First-principles data

formula; symmetry; method; absorptive part ε_2 of the interband dielectric function averaged from 800 to 2500 nm
Ca2ZnGa7; P-4m2; r²SCAN; 19
La4SnBi2Se; P2/m; r2SCAN+rVV10; 15